NiV2O6 in P-1, (110) surface, ending in O over half a plane of O, O, V and V2O2
functional: r²SCAN+U
outer atoms move out from slab middle (O): -0.02 Å